formula, space group, case, method, lowest zone-centre optic mode frequency (negative when imaginary) [cm^-1]
Al₃B₂P₃As₂, R3m, -0.75% biaxial strain parallel to (0001), PBEsol, 59.80